Ga2Al3P2As3 in Imm2, -1% isotropic strain within the (100) plane / GFN1-xTB (tight binding) / total energy per atom referenced to zero strain 1.801 meV atom⁻¹ / average of the two in-plane principal stresses (tension taken as positive) -1.310 GPa
Cs2LiIrC6N6 in Fm-3m, +3.6% biaxial strain in the (001) plane / DFT (LDA) / total energy per atom referenced to zero strain 11.28 meV atom⁻¹ / average of the two in-plane principal stresses (tension taken as positive) 2.381 GPa
In2AlAs3 in I-4m2, uniaxially strained by -2% along [110] / DFT (r2SCAN) / total energy per atom referenced to zero strain 1.960 meV atom⁻¹ / uniaxial stress (+ tensile, − compressive) -1.148 GPa
SiWO5 in Pm, biaxially strained by +1.5% in the (001) plane, cell otherwise fixed / DFT (PBEsol) / total energy per atom referenced to zero strain 1.444 meV atom⁻¹ / average of the two in-plane principal stresses (tension taken as positive) 1.559 GPa
Ge5Si3 in P3m1, +0.5% isotropic strain within the (0001) plane / GFN1-xTB (tight binding) / total energy per atom referenced to zero strain 0.559 meV atom⁻¹ / average of the two in-plane principal stresses (tension taken as positive) 0.773 GPa
Cu2ZnGeTe4 in I-42m, uniaxially strained by +3% along [001] / PET-OMat-S (machine-learned potential) / total energy per atom referenced to zero strain 3.074 meV atom⁻¹ / uniaxial stress (+ tensile, − compressive) 1.195 GPa
TaNb3P4 in C2, uniaxially strained by -1% along [100] / PET-OMAD-S (machine-learned potential) / total energy per atom referenced to zero strain 1.676 meV atom⁻¹ / uniaxial stress (+ tensile, − compressive) -3.447 GPa
SnGe3 in P-4m2, +1% isotropic strain within the (100) plane / PET-OMAD-S (machine-learned potential) / total energy per atom referenced to zero strain 1.641 meV atom⁻¹ / average of the two in-plane principal stresses (tension taken as positive) 1.035 GPa
ZrTi3Si4 in Pm, biaxially strained by +3.6% in the (001) plane, cell otherwise fixed / PET-OMAD-S (machine-learned potential) / total energy per atom referenced to zero strain 39.56 meV atom⁻¹ / average of the two in-plane principal stresses (tension taken as positive) 10.65 GPa
GeSi2N4 in Cc, uniaxially strained by +0.8% along [100] / DFT (PBE) / total energy per atom referenced to zero strain 0.421 meV atom⁻¹ / uniaxial stress (+ tensile, − compressive) 1.716 GPa
Mo2CuNiAl8 in P4/mmm, biaxially strained by -3.6% in the (100) plane, cell otherwise fixed / EAM (force field) / total energy per atom referenced to zero strain 27.13 meV atom⁻¹ / average of the two in-plane principal stresses (tension taken as positive) -6.242 GPa
W3MoS8 in Imm2, uniaxially strained by -3% along [100] / GFN1-xTB (tight binding) / total energy per atom referenced to zero strain 9.599 meV atom⁻¹ / uniaxial stress (+ tensile, − compressive) -6.229 GPa
SiGe3O8 in Immm, -1.5% isotropic strain within the (001) plane / DFT (PBEsol) / total energy per atom referenced to zero strain 9.817 meV atom⁻¹ / average of the two in-plane principal stresses (tension taken as positive) -11.43 GPa
Ni4SiGe3 in Pm, -2.4% biaxial strain in the (100) plane, other dimensions held / PET-OMAD-S (machine-learned potential) / total energy per atom referenced to zero strain 15.56 meV atom⁻¹ / average of the two in-plane principal stresses (tension taken as positive) -8.663 GPa
Cd5HgS2Se4 in P3m1, +0.8% isotropic strain within the (0001) plane / Stillinger-Weber (force field) / total energy per atom referenced to zero strain 1.267 meV atom⁻¹ / average of the two in-plane principal stresses (tension taken as positive) 0.932 GPa
Ta6MnCoC8 in C2/m, biaxially strained by +2% in the (100) plane, cell otherwise fixed / MACE-MPA-0 (machine-learned potential) / total energy per atom referenced to zero strain 19.26 meV atom⁻¹ / average of the two in-plane principal stresses (tension taken as positive) 13.98 GPa